TiTcO4 (P2/c) by r2SCAN+U → max. atomic moment 1.63 Bohr magnetons, Js 0.00 T, energy by which FM order is favored over the best competing order -57 meV per magnetic atom